Simulation summary

[r²SCAN] intermetallic Rh3CuGa2 in P-3m1: net magnetic moment μ = 0.00 μB/atom
[r2SCAN+rVV10] LiN3 (lithium nitride) in C2/m: average volume per atom = 10.4 A^3/atom
[r²SCAN] KLi2H3S3 in Cm: ΔHf = -0.83 eV/atom
[r²SCAN] Ba3Nb2Tc2O12 in Amm2: theoretical density = 6.29 g/cm^3, cohesive energy per atom = 6.17 eV/atom
[r2SCANh] CdAlPS in Pmn2_1: net magnetic moment μ = 0.00 μB/atom
[r2SCAN+rVV10] CoMnO(PO4) in C2/c: maximum altermagnetic spin splitting = 0.26 eV, mean altermagnetic spin-splitting energy ⟨ΔE⟩ = 0.045 eV, energy of the lowest non-altermagnetic order relative to the lowest altermagnetic order = 2.4 meV per magnetic atom
[GGA-PBE] intermetallic RuIr2Zn in P-6m2: calculated energy gap = 0.00 eV
[GGA-PBE] intermetallic LaZn3 in Cmcm: bulk modulus B = 58 GPa